Ba<sub>6</sub>PN<sub>2</sub> [C2/m, No. 12] was studied in DFT-PBEsol (remark: doubtful: it relaxed to a cell whose proportions differ from the given one's by over 8%), where its formation energy from the elements equals -0.60 eV per atom.

the CrTi<sub>2</sub>Te<sub>4</sub> (110) surface [C2/m, No. 12] (3.6 Å thin film) was studied in DFT-r2SCAN, where its electron affinity equals 4.78 eV.

Within HSE12, a neutral Cr-on-W antisite (Cr<sub>W</sub>) in WCrB [Pnma, No. 62] (24-atom supercell) is found to have a DOS within ~0.4 eV of E<sub>F</sub> of 0.399 states/eV per atom.

Cs2LaBiSe4 [P2/m] was studied in DFT-PBEsol, where its formation energy from the elements equals -1.28 eV per atom.

As substituting for Te (site 5 of 7) in HfZr3SeTe7 [Pm] (1 in 14) was studied in rVV10, where its DOS within ~0.4 eV of E<sub>F</sub> equals 0.299 states/eV per atom.

Within HISS, the ZrTa<sub>2</sub> (10-10) surface [P6<sub>3</sub>/mmc, No. 194] (9.6 Å thin film) is found to have a calculated energy gap of 0.00 eV.

Within DD-PBE0, Sn3Ge3N8 [Imm2] is found to have a calculated energy gap of 1.72 eV.

MgY<sub>3</sub>Ni<sub>8</sub> [Cm, No. 8] was studied in DFT (LDA), where its DOS within ~0.4 eV of E<sub>F</sub> equals 0.810 states/eV per atom.

Sn2SbTeSe3 [C2] was studied in DFT-PBEsol, where its formation energy from the elements equals -0.26 eV per atom.

Within DFT-HSE06, P at the O position (P<sub>O</sub>) in dilithium oxide [Pnma, No. 62] (doped with 25% phosphorus) (remark: doubtful) is found to have a net spin magnetisation per cell of 0.200 Bohr magnetons and a largest on-site spin moment of 0.094 Bohr magnetons.

Within DFT-r2SCAN, the (100) surface of Ta3Mo5 [I4mm] (9.0 Å film) is found to have an average nearest-neighbour interatomic distance of 2.675 Å, a z<sub>max</sub> − z<sub>min</sub> of the slab's atomic positions of 6.864 Å and a smallest interatomic separation of 2.636 Å.

Within DFT-r2SCAN, SrIrPdGa<sub>2</sub> [P4/nmm, No. 129] is found to have a cell volume per atom of 19.4 Å3/atom.

the Mn<sub>4</sub>GeS<sub>8</sub> (001) surface [F-43m, No. 216] (13.9 Å thin film) was studied in DFT-r2SCAN, where its specific surface energy equals 0.19 J/m².

Sb substituting for Ge in orthorhombic GeS [Pnma] (1 in 16) was studied in rVV10 (remark: doubtful), where its substitutional energy equals 0.94 eV.

the MgCdZn<sub>2</sub>Te<sub>4</sub> (11-20) surface [P3m1, No. 156] (4.4 Å thin film) was studied in DFT-PBEsol, where its specific surface energy equals 0.25 J/m².

VPt3 [Pm-3m] was studied in DFT-HSE06, where its magnetic moment equals 0.38 μB/atom. Experimentally, it has a saturation moment per atom of 0.0253 μB (Cu3Au type, atomically ordered).

Ti2W2CrMoCo10 [Imm2] was studied in DFT-r2SCAN, where its magnetic moment equals 0.38 μB/atom.

Within PET-OMat-S (machine-learned potential), the triclinic iridium ditelluride (100) surface [P-1, No. 2] (9.1 Å thin film) is found to have a specific surface energy of 0.72 J/m².

BaMgPt<sub>2</sub>Al [I-4m2, No. 119] was studied in DFT-HSE06 (remark: doubtful: it includes the strain energy of another functional's geometry), where its formation energy from the elements equals -0.91 eV per atom.

Within DFT-HSE06, the Sr<sub>6</sub>ZnBi<sub>2</sub> (10-10) surface [P-62m, No. 189] (15.3 Å thin film) (remark: doubtful: it includes the strain energy of another functional's geometry) is found to have a specific surface energy of 0.38 J/m².

the VIr<sub>5</sub> (100) surface [Cmmm, No. 65] (7.6 Å thin film) was studied in vdW-DF2, where its DOS within ~0.2 eV of E<sub>F</sub> equals 1.138 states/eV per atom.

MnPd<sub>2</sub>O<sub>6</sub> [P-31m, No. 162] was studied in HSE12, where its calculated energy gap equals 3.13 eV.

Within AM05, the lanthanum lutetium oxide (11-20) surface [P3m1, No. 156] (3.7 Å thin film) is found to have an ionisation energy of 4.23 eV.

Within DFT-PBEsol, the (100) surface of Cd2Zn3S4Se [I-4m2] (5.9 Å film) is found to have an electron affinity of 3.91 eV.